Crystal  Space group  Theory  Result
BaPdGe  P213, #198  DFT-r2SCAN  mean atomic volume 26.3 A^3/atom
Mn6P2Se3  R3m, #160  DFT-r2SCAN  net spin moment 0.00 Bohr magnetons per atom